formula & space group & case & method & remark & result \\
\hline
monoclinic ZrO2 & P21/c & Ru on Zr's site, charge -1, spin 1/2, about C1 symmetry, nucleus: Ru with 6 O at 1.99 to 2.23 Å, part of the defect and with the most spin & PBEsol on HSE06 geometries & not checked against measurements; the sign means little, as η is near 1 & C_Q(¹⁰¹Ru) 128 MHz \\
3C-gallium(III) phosphide & - & Ru atom occupying a Ga lattice site, charge -1, spin 1, about C3v symmetry, nucleus: Ru with 4 P at 2.27 to 2.32 Å, part of the defect and with the most spin & HSE06 & not checked against measurements; the ground state is unsure & C_Q(¹⁰¹Ru) 196 MHz; electric field gradient asymmetry parameter 0.00 \\
rutile SnO2 & P42/mnm & Ru on Sn's site, charge 0, spin 1, about D2h symmetry, nucleus: Ru with 6 O at 1.98 to 2.01 Å, part of the defect and with the most spin & r2SCAN on HSE06 geometries & not checked against measurements & C_Q(¹⁰¹Ru) 180 MHz \\